Computed values

| compound | space group | functional | remark | result |
|---|---|---|---|---|
| tetragonal NiPdAl2 | P4/mmm | r²SCAN | - | mean Bader basin volume V_Bader of Ni 17.2 Å³; mean Bader basin volume V_Bader of Pd 22.2 Å³; mean Bader basin volume V_Bader of Al 6.4 Å³ |
| orthorhombic Mg3CrH7 | Cmcm | r²SCAN | - | net spin moment 0.09 μ_B/atom |
| orthorhombic Pd5AgP2 | Immm | r²SCAN | - | 4d orbital population per Pd atom (occupied states) 9.1; occupied Pd 4d band center relative to the Fermi level -3.47 eV; 4d orbital population per Ag atom (occupied states) 9.9; occupied Ag 4d band center relative to the Fermi level -4.20 eV; 3p orbital population per P atom (occupied states) 3.5; occupied P 3p band center relative to the Fermi level -5.33 eV |
| monoclinic CaMg3Zn | P21/m | r²SCAN | - | absorptive part of the interband relative permittivity at 0.5 eV 97; absorptive part of the interband relative permittivity at 0.75 eV 66; absorptive part of the interband relative permittivity at 1 eV 44; absorptive part of the interband relative permittivity at 1.25 eV 25; absorptive part of the interband relative permittivity at 1.5 eV 19; absorptive part of the interband relative permittivity at 2 eV 15 |
| rhombohedral LiPaNSe | R-3m | r2SCAN shifted to the HSE06 gap | - | n_o(589 nm) 1.97; refractive index at 589 nm for light polarized along c 2.75 |
| monoclinic CaLaMnNbO6 | Pc | HSE06 | - | computed minimum direct band gap 3.43 eV |
| orthorhombic Cu5AuZn6 | Cmmm | r²SCAN | - | energy width ΔE of the hyperbolic window 0.00 eV; average interband ε₂ between 800 and 2500 nm 12 |
| monoclinic KPbSnCl5 | C2/c | r2SCAN+rVV10 | - | Sn–Cl nearest-neighbor distance 2.58 Å; Pb–Cl nearest-neighbor distance 2.85 Å; K–Cl nearest-neighbor distance 3.08 Å |
| Sc6AuAl5 | Cmmm | r²SCAN | - | ρλ product along the least favorable axis 37.2 ×10⁻¹⁶ Ω m² |
| HT-TiPtGe | - | r²SCAN | metallic, and in good metals electrons carry most of the heat | K/μ 2.33; longitudinal sound velocity v_L 5.11 km/s; v_t 2.67 km/s; average sound speed v_avg 2.99 km/s; characteristic Debye temperature Θ 357 K; minimum lattice contribution to the thermal conductivity 0.93 W/mK |
| cubic Y4RhAl | F-43m | r²SCAN | - | 4d orbital population per Y atom (occupied states) 2.0; occupied Y 4d band center relative to the Fermi level -1.59 eV; 4d orbital population per Rh atom (occupied states) 8.4; occupied Rh 4d band center relative to the Fermi level -2.71 eV; 3p orbital population per Al atom (occupied states) 2.4; occupied Al 3p band center relative to the Fermi level -2.13 eV |
| rhombohedral BaCa3Br8 | R-3m | r2SCAN+rVV10 | - | mean atomic volume 34.3 Å³ per atom |
| tetragonal SrMgIn2Ga | I-4m2 | r²SCAN | - | real part of the relative permittivity at 633 nm -2.3; dielectric loss factor ε″ at 633 nm wavelength 32 |
| tetragonal SrSc4Al5 | P4/mmm | r²SCAN | - | computed energy gap 0.00 eV |
| SrPd3AgAu | P-6m2 | r²SCAN | - | C11 155 GPa; C12 71.6 GPa; C13 75.1 GPa; C33 220 GPa; C44 41.5 GPa |
| monoclinic Rb3Ce2AcTe6 | C2/m | r2SCAN+rVV10 | - | CBM effective mass 31.00 mₑ |
| triclinic Am9O16 | P-1 | r²SCAN | - | net spin moment 1.96 μ_B/atom |
| orthorhombic Rb2SOF4 | Cmcm | r²SCAN | - | mean atomic volume 17.4 Å³ per atom |
| triclinic C5H7N3OS | P-1 | r2SCAN+rVV10 | - | 2p orbital population per C atom (occupied states) 2.5; VBM-referenced center of mass of the occupied C 2p partial DOS -5.29 eV; 1s orbital population per H atom (occupied states) 0.6; VBM-referenced center of mass of the occupied H 1s partial DOS -5.32 eV; 2p orbital population per O atom (occupied states) 4.7; VBM-referenced center of mass of the occupied O 2p partial DOS -3.41 eV |
| CuAu3 | I4/mmm | r²SCAN | - | unscreened Drude plasma energy 7.82 eV; lowest unscreened intraband plasma energy over electric-field directions 7.50 eV; −ε′/ε″ (633 nm) 1.4; α_s (opaque sample) 22 %; luminous transmittance of a 10 nm thick film 46 %; energy width ΔE of the hyperbolic window 0.00 eV |
| Ca3NiC4 | C2/m | r²SCAN | - | Ca 3d contribution to N(E_F) in states per eV per Ca atom 0.45; Ni 3d contribution to N(E_F) in states per eV per Ni atom 0.14; C 2p contribution to N(E_F) in states per eV per C atom 0.29 |
| monoclinic C20H17O2P | Cc | r2SCAN+rVV10 | - | 2p orbital population per O atom (occupied states) 4.8; VBM-referenced center of mass of the occupied O 2p partial DOS -2.41 eV |
| tetragonal Sc4Mg3Pd | P4/mmm | r²SCAN | - | average Sc Bader charge 1.08 e; average Mg Bader charge -0.64 e; average Pd Bader charge -2.40 e |
| tetragonal Ca2Cu3Ga4Al | P-4m2 | r²SCAN | - | ρλ product along the least favorable axis 17.9 ×10⁻¹⁶ Ω m² |